- Sc2Rh6B in Fm-3m, neutral Sc-on-Rh antisite, 36-atom cell, from the pure elements: PET-OMAD-S (machine-learned potential) formation enthalpy -0.25 eV